DFT results

When MnTi(BO3)2 (R-3) (at 600 K) is calculated with r2SCAN+U, the third-order anharmonic force in classically sampled thermal configurations as a percent of the harmonic force is 19, the Γ_4ph as a percentage of Γ_total for heat-carrying phonons is 11 and the percentage contribution of tunneling to thermal conductivity is 12.
We ran r2SCAN+rVV10 on AgCuCs₄As₂ (C2/m) (T = 300 K) and found that its third-order anharmonic force in classically sampled thermal configurations as a percent of the harmonic force is 27, its Γ_4ph as a percentage of Γ_total for heat-carrying phonons is 16 and its percentage contribution of tunneling to thermal conductivity is 17.
When Eu₂RbBr₅ (I4/mcm) (T = 300 K) is calculated with r2SCAN+rVV10, the third-order anharmonic force in classically sampled thermal configurations as a percent of the harmonic force is 23, the Γ_4ph as a percentage of Γ_total for heat-carrying phonons is 11 and the percentage contribution of tunneling to thermal conductivity is 21.
We ran r²SCAN on Cu₂SiSeS₂ (Imm2) (T = 300 K) and found that its third-order anharmonic force in classically sampled thermal configurations as a percent of the harmonic force is 20, its Γ_4ph as a percentage of Γ_total for heat-carrying phonons is 14 and its percentage contribution of tunneling to thermal conductivity is 2.